{"compound": "scandium bromide (ScBr3)", "space_group": "R-3", "system": "nanosheet, 4 layers", "method": "LDA", "computed minimum direct energy gap [eV]": 2.953, "lab value": "bulk ScBr3 (R-3): optical gap = 3.5 eV (p to d band edge, approximate, optical absorption)"}
{"compound": "AlSiTe", "space_group": "R-3m", "system": "nanosheet, 1 layer", "method": "r2SCAN+rVV10", "EA [eV]": 3.4}